Simulation summary

[r2SCAN+rVV10] Y:Hf₀.₅Zr₀.₅O₂ in the antipolar Pbca phase, 12.5 cation% Y, with compensating V_O on 3.12% of O sites, in-plane cell vectors of the polar phase's (001) plane scaled by -2% biaxial strain, own orientation of lowest energy, one special quasi-random Hf₁₄Zr₁₄Y₄O₆₂ cell: effective coordination number of Y = 6.7, mean bond length of Y = 2.279 Å, effective coordination number of Hf = 6.6, mean bond length of Hf = 2.121 Å, effective coordination number of Zr = 6.6, mean bond length of Zr = 2.138 Å
[r2SCAN+rVV10] antipolar orthorhombic (Pbca) HfO2 with Y on 6.25% of the cation sites and compensating vacancies on 1.56% of the O sites, clamped to the polar phase's (111) plane at +1% biaxial strain, in its own lowest orientation, one quasi-random Hf30Y2O63 cell: effective coordination number of Y = 6.9, mean bond length of Y = 2.294 Å, effective coordination number of Hf = 6.6, mean bond length of Hf = 2.134 Å, effective coordination number of O = 3.4, mean bond length of O = 2.140 Å
[r2SCAN+rVV10] monoclinic (P21/c) Hf0.5Zr0.5O2 with Y on 6.25% of the cation sites and H on 3.12% of the anion sites, stress-free, one quasi-random Hf15Zr15Y2O62H2 cell: effective coordination number of Y = 6.9, mean bond length of Y = 2.241 Å, effective coordination number of Hf = 6.7, mean bond length of Hf = 2.126 Å, effective coordination number of Zr = 6.7, mean bond length of Zr = 2.138 Å
[r2SCAN+rVV10] non-polar orthorhombic HfO₂ (space group Pbcn) co-doped with 6.25 cat.% Y and 3.12 cat.% W, fully relaxed, single Hf₂₉Y₂WO₆₄ SQS: effective coordination number of Y = 5.8, mean bond length of Y = 2.220 Å, effective coordination number of Hf = 5.8, mean bond length of Hf = 2.079 Å, effective coordination number of W = 5.6, mean bond length of W = 1.915 Å